Calculated properties

[DFT-r2SCAN] LiBe (Fd-3m): bulk resistivity at room temperature = 7.9 micro-ohm cm
[DFT-r2SCAN] tetragonal calcium copper silicide CaCu₂Si₂ (I4/mmm): bulk resistivity at room temperature = 8.5 micro-ohm cm
[DFT-r2SCAN] CaMg2 (Fd-3m): bulk resistivity at room temperature = 9.3 micro-ohm cm
[DFT-r2SCAN] hexagonal Ti₄SiC₂O (P6₃/mmc): bulk resistivity at room temperature = 63.2 micro-ohm cm